Computed values

HfSiO₄ (hafnium silicate) (space group I4₁/amd, tetragonal), P_Si–P_Si center, charge -1, spin 1/2, about C1 symmetry, nucleus: O with 1 P at 1.58 Å and 2 Hf at 2.17 to 2.35 Å, 3.15 Å from the atom with the most spin by PBEsol on HSE06 geometries (remark: this charge is never the stable one) -> isotropic ¹⁷O hyperfine coupling a -20.1 MHz, axial ¹⁷O hyperfine coupling b (A∥ = a + 2b) -2.82 MHz, quadrupole coupling eQVzz/h of ¹⁷O -5.14 MHz, net spin on the atom (in its Voronoi cell) 0.021 electrons
bixbyite indium oxide (space group Ia3̄, cubic), Fᵢ–Ga_In center, charge 0, spin 1/2, on the In site with 6 O at a mean 2.18 Å, about C1 symmetry, nucleus: In with 6 O at 2.13 to 2.24 Å, 4.47 Å from the atom with the most spin by DD-PBE0 on HSE06 geometries -> quadrupole coupling eQVzz/h of ¹¹⁵In 138 MHz, net spin on the atom (in its Voronoi cell) 0.001 electrons
hydroxylated alpha-Al₂O₃ (0001) carrying 15.3 × 10¹⁴ bridging OH/cm², band of the antisymmetric deformation of CH3 bonded to O (mixed with the umbrella of CH3 bonded to O; 4 modes per cell) at the reacting site after the step O-H* + SiPh(OMe)3 → O-SiPh(OMe)2* + MeOH, supercell cross-section 1.4 nm² by r2SCAN+rVV10 (remark: such values missed their lab check in r2SCAN+rVV10; the product may have lower forms) -> harmonic wavenumber (intensity-weighted mean) 1488 cm-1, harmonic wavenumber with D in place of H 1082 cm-1
single W-for-Mo substitution in a freestanding 2H-MoS₂ monolayer strained in plane to εxx = εyy = +2% by HSE06 -> most stable charge with Fermi level in mid gap 0.00 e, only stable charge 0.00 e